Simulation summary

compound	symmetry	case	theory	result
Bi1 In1 O2	P63/mmc	-	r²SCAN	magnetic moment 0.00 μB per atom
Ba11 La1 O16 Sr4	I4/mmm	(103) surface	r²SCAN	surface energy 0.51 J/m²
MnFe5	Amm2	-	r²SCAN	formation energy 0.15 eV per atom
Au2 In1 Sc1	Fm-3m	(110) surface	RPBE	adsorption energy of H by RPBE 0.20 eV; adsorption energy of CO by RPBE -0.67 eV; adsorption energy of H less that of CO by RPBE 0.87 eV